Computed values

fluorine-terminated m-HfO₂(1̄11) with a F surface density of 18.3 nm⁻², reaction Hf* + 4 F* + 3 Sn(acac)2(g) → Hf vacancy + HfF(acac)3(g) + 3 SnF(acac)(g) at a top Hf atom (originally bonded to 6 F; already out on the surface, 6.3 Å from its lattice site), after surface restructuring, in a cell of 1.31 nm²
functional: rev-vdW-DF2//r2SCAN+rVV10
remark: r2SCAN+rVV10 missed its lab check on which materials etch; the surface has many rebuilt forms, and lower ones may exist; the surface is metastable, as it has a lower form
overall reaction energy per atom removed: 1.24 eV